Simulation summary

With ωB97X-D3(BJ), we obtain for gaseous InMe(OMe)⁺ (singlet, cation of: methoxo(methyl)indium) a q_Hirshfeld(In) of 1.03 e, a Hirshfeld charge on the CH₃ ligand of 0.09 e and a total Hirshfeld charge of the OCH₃ ligand of -0.12 e. Calculations on gaseous InOBr (name: bromooxoindium) with ωB97X-D3(BJ) yield a q_Hirshfeld(In) of 0.68 e, a q_Hirshfeld(O) of -0.53 e and a q_Hirshfeld(Br) of -0.15 e. Calculations on gaseous InMe2(OMe)⁻ (doublet, anion of: methoxodimethylindium) with ωB97X-D3(BJ) yield a q_Hirshfeld(In) of 0.18 e, a least positive partial charge on a single methyl ligand from Hirshfeld population analysis of -0.34 e, a most positive net charge on a single CH3 ligand from Hirshfeld population analysis of -0.33 e, a total Hirshfeld charge of the OCH₃ ligand of -0.51 e, a net Hirshfeld spin population at the In site of 0.72 and a Hirshfeld spin population per CH3 ligand of 0.11. Calculations on gaseous InMe3(NCMe)⁻ (doublet, anion of: (acetonitrile)trimethylindium) with ωB97X-D3(BJ) yield a q_Hirshfeld(In) of 0.50 e, a Hirshfeld charge on each CH3 ligand of -0.33 e, a Hirshfeld charge on the acetonitrile ligand of -0.53 e, a net Hirshfeld spin population at the In site of 0.05, a Hirshfeld spin population per CH3 ligand of 0 and a Hirshfeld spin population on the acetonitrile ligand of 0.93. Calculations on gaseous InMe(NH2)2⁻ (doublet, anion of: diamido(methyl)indium) with ωB97X-D3(BJ) yield a q_Hirshfeld(In) of 0.13 e, a Hirshfeld charge on the CH₃ ligand of -0.34 e, a Hirshfeld charge per amido ligand of -0.40 e, a net Hirshfeld spin population at the In site of 0.69, a Hirshfeld spin population of the methyl group of 0.12 and a Hirshfeld spin population on each NH2 ligand of 0.09. Calculations on gaseous In(OH)⁻ (doublet, anion of: hydroxoindium) with ωB97X-D3(BJ) (remark: more diffuse functions might bind the anion more) yield a q_Hirshfeld(In) of -0.54 e, an OH group charge (Hirshfeld) of -0.46 e, a net Hirshfeld spin population at the In site of 0.95 and a Hirshfeld spin density on the hydroxide ligand of 0.04. Calculations on gaseous InMe3(CO)⁻ (doublet, anion of: carbonyltrimethylindium) with ωB97X-D3(BJ) yield a q_Hirshfeld(In) of 0.44 e, a Hirshfeld charge on each CH3 ligand of -0.33 e, a CO ligand charge (Hirshfeld) of -0.46 e, a net Hirshfeld spin population at the In site of 0.15, a Hirshfeld spin population per CH3 ligand of 0.01 and a carbonyl ligand Hirshfeld spin population of 0.79. With ωB97X-D3(BJ), we obtain for gaseous In(CF3)2⁻ (singlet, anion of: bis(trifluoromethyl)indium) a q_Hirshfeld(In) of 0.00 e and a Hirshfeld charge on each trifluoromethyl ligand of -0.50 e. With ωB97X-D3(BJ), we obtain for gaseous In(OMe)3⁺ (doublet, cation of: trimethoxoindium) a q_Hirshfeld(In) of 0.96 e, a q_min (Hirshfeld, one OMe ligand) of -0.13 e, a maximum methoxo ligand charge (Hirshfeld) of 0.30 e, a net Hirshfeld spin population at the In site of 0.02, a lowest sum of Hirshfeld atomic spin populations over one methoxido ligand of 0.00 and a highest Hirshfeld spin population among the individual methoxo ligands of 0.98. Calculations on gaseous InH(OtBu)⁺ (singlet, cation of: (tert-butoxo)hydridoindium) with ωB97X-D3(BJ) yield a q_Hirshfeld(In) of 0.97 e, a Hirshfeld charge on the terminal H atom bonded to the central In of 0.00 e and a Hirshfeld charge q(OtBu) of 0.03 e. Calculations on gaseous InH2I⁺ (doublet, cation of: dihydridoiodoindium) with ωB97X-D3(BJ) yield a q_Hirshfeld(In) of 0.70 e, a charge on each hydrogen atom by Hirshfeld partitioning of -0.05 e, a q_Hirshfeld(I) of 0.40 e, a net Hirshfeld spin population at the In site of 0.02, a Hirshfeld spin population per H atom of 0.01 and a net Hirshfeld spin population at the I site of 0.96. With ωB97X-D3(BJ), we obtain for gaseous InH(NEt2)⁺ (singlet, cation of: (diethylamido)hydridoindium) a q_Hirshfeld(In) of 0.82 e, a Hirshfeld charge on the terminal H atom bonded to the central In of -0.02 e and a diethylamido (NEt2) Hirshfeld group charge of 0.21 e. With ωB97X-D3(BJ), we obtain for gaseous InH2 (name: indium dihydride) a q_Hirshfeld(In) of 0.30 e, a charge on each hydrogen atom by Hirshfeld partitioning of -0.15 e, a net Hirshfeld spin population at the In site of 0.78 and a Hirshfeld spin population per H atom of 0.11. Calculations on gaseous InH(NMe3)⁻ (doublet, in loosely held pieces, anion of: hydrido(trimethylamine)indium) with ωB97X-D3(BJ) (remark: the ion is at best metastable) yield a q_Hirshfeld(In) of -0.62 e and a net Hirshfeld spin population at the In site of 0.90. Calculations on gaseous In(SiMe3)Cl2⁺ (doublet, cation of: dichloro(trimethylsilyl)indium) with ωB97X-D3(BJ) yield a q_Hirshfeld(In) of 0.67 e, a Hirshfeld charge on the trimethylsilyl ligand of 0.59 e, a charge on each chlorine atom by Hirshfeld partitioning of -0.13 e, a net Hirshfeld spin population at the In site of 0.29, a Hirshfeld spin population on the trimethylsilyl ligand of 0.45 and a Hirshfeld spin population per Cl atom of 0.13. Calculations on gaseous InH(NMe3) (name: hydrido(trimethylamine)indium) with ωB97X-D3(BJ) yield a q_Hirshfeld(In) of 0.06 e, a Hirshfeld charge on the terminal H atom bonded to the central In of -0.24 e and a Hirshfeld charge on the trimethylamine ligand of 0.18 e. Calculations on gaseous InPhCl2⁻ (doublet, anion of: dichloro(phenyl)indium) with ωB97X-D3(BJ) yield a q_Hirshfeld(In) of 0.24 e, a Hirshfeld charge on the phenyl ligand of -0.38 e, a charge on each chlorine atom by Hirshfeld partitioning of -0.43 e, a net Hirshfeld spin population at the In site of 0.70, a Hirshfeld spin population on the phenyl ligand of 0.15 and a Hirshfeld spin population per Cl atom of 0.08. With ωB97X-D3(BJ), we obtain for gaseous InF⁺ (doublet, cation of: indium monofluoride) a q_Hirshfeld(In) of 1.21 e, a q_Hirshfeld(F) of -0.21 e, a net Hirshfeld spin population at the In site of 0.77 and a net Hirshfeld spin population at the F site of 0.23. With ωB97X-D3(BJ), we obtain for gaseous InMe(NEtMe)⁺ (singlet, cation of: (ethylmethylamido)(methyl)indium) a q_Hirshfeld(In) of 0.85 e, a Hirshfeld charge on the CH₃ ligand of 0.04 e and a Hirshfeld charge on the NEtMe ligand of 0.11 e. Calculations on gaseous InMe2Et (name: ethyldimethylindium) with ωB97X-D3(BJ) yield a q_Hirshfeld(In) of 0.59 e, a Hirshfeld charge on each CH3 ligand of -0.20 e and a net Hirshfeld charge on the Et ligand of -0.19 e. With ωB97X-D3(BJ), we obtain for gaseous InH2(NMe3)⁻ (singlet, anion of: dihydrido(trimethylamine)indium) a q_Hirshfeld(In) of -0.38 e, a Hirshfeld net atomic charge of each hydrogen atom bonded only to the central indium atom of -0.28 e and a Hirshfeld charge on the trimethylamine ligand of -0.06 e. With ωB97X-D3(BJ), we obtain for gaseous InMe(OSiMe3) (name: methyl(trimethylsiloxo)indium) a q_Hirshfeld(In) of 0.48 e, a Hirshfeld charge on the CH₃ ligand of -0.12 e, a Hirshfeld charge on the trimethylsiloxo ligand of -0.36 e, a net Hirshfeld spin population at the In site of 0.64, a Hirshfeld spin population of the methyl group of 0.25 and a Hirshfeld spin population on the trimethylsiloxo ligand of 0.11. With ωB97X-D3(BJ), we obtain for gaseous In(CH2tBu)Cl2 (name: dichloro(neopentyl)indium) a q_Hirshfeld(In) of 0.60 e, a Hirshfeld charge on the neopentyl ligand of -0.04 e and a charge on each chlorine atom by Hirshfeld partitioning of -0.27 e. With ωB97X-D3(BJ), we obtain for gaseous InCl2(NMe3) (name: dichloro(trimethylamine)indium) a q_Hirshfeld(In) of 0.37 e, a charge on each chlorine atom by Hirshfeld partitioning of -0.32 e, a Hirshfeld charge on the trimethylamine ligand of 0.27 e, a net Hirshfeld spin population at the In site of 0.69, a Hirshfeld spin population per Cl atom of 0.11 and a Hirshfeld spin population on the trimethylamine ligand of 0.09. Calculations on gaseous In(CF3)⁺ (doublet, cation of: (trifluoromethyl)indium) with ωB97X-D3(BJ) yield a q_Hirshfeld(In) of 0.83 e, a total Hirshfeld charge of the CF₃ fragment of 0.17 e, a net Hirshfeld spin population at the In site of 0.19 and a Hirshfeld ρ_spin(CF3) of 0.81. With ωB97X-D3(BJ), we obtain for gaseous InMe2(SiH3) (name: dimethyl(silyl)indium) a q_Hirshfeld(In) of 0.51 e, a Hirshfeld charge on each CH3 ligand of -0.19 e and a total charge of the silyl moiety in the Hirshfeld scheme of -0.13 e. Calculations on gaseous InMe2(OSiMe3)⁻ (doublet, anion of: dimethyl(trimethylsiloxo)indium) with ωB97X-D3(BJ) yield a q_Hirshfeld(In) of 0.22 e, a least positive partial charge on a single methyl ligand from Hirshfeld population analysis of -0.33 e, a most positive net charge on a single CH3 ligand from Hirshfeld population analysis of -0.32 e, a Hirshfeld charge on the trimethylsiloxo ligand of -0.57 e, a net Hirshfeld spin population at the In site of 0.71 and a Hirshfeld spin population per CH3 ligand of 0.11. With ωB97X-D3(BJ), we obtain for gaseous InMe2(SMe) (name: (methanethiolato)dimethylindium) a q_Hirshfeld(In) of 0.56 e, a Hirshfeld charge on each CH3 ligand of -0.17 e and a Hirshfeld charge on the methanethiolato ligand of -0.22 e. Calculations on gaseous InMe(SiH3)⁻ (singlet, anion of: methyl(silyl)indium) with ωB97X-D3(BJ) yield a q_Hirshfeld(In) of -0.15 e, a Hirshfeld charge on the CH₃ ligand of -0.39 e and a total charge of the silyl moiety in the Hirshfeld scheme of -0.46 e. With ωB97X-D3(BJ), we obtain for gaseous InH3(PH3) (name: trihydrido(phosphine)indium) a q_Hirshfeld(In) of 0.25 e, a Hirshfeld net atomic charge of each hydrogen atom bonded only to the central indium atom of -0.16 e and a net charge on coordinated phosphine from Hirshfeld population analysis of 0.24 e. Calculations on gaseous InH2(NH3) (name: amminedihydridoindium) with ωB97X-D3(BJ) yield a q_Hirshfeld(In) of 0.12 e, a Hirshfeld net atomic charge of each hydrogen atom bonded only to the central indium atom of -0.17 e, a Hirshfeld partial charge of the ammonia ligand of 0.23 e, a net Hirshfeld spin population at the In site of 0.79, a spin population (Hirshfeld) of each terminal hydrogen attached to the central indium of 0.09 and a net Hirshfeld spin of the NH3 fragment of 0.04. Calculations on gaseous In(SiH3)3⁺ (doublet, cation of: tris(silyl)indium) with ωB97X-D3(BJ) yield a q_Hirshfeld(In) of 0.48 e, a least positive Hirshfeld charge on one silyl ligand of 0.12 e, a most positive Hirshfeld charge on one silyl ligand of 0.21 e, a net Hirshfeld spin population at the In site of 0.31, a lowest Hirshfeld spin population on one silyl ligand of 0.00 and a highest Hirshfeld spin population on one silyl ligand of 0.39.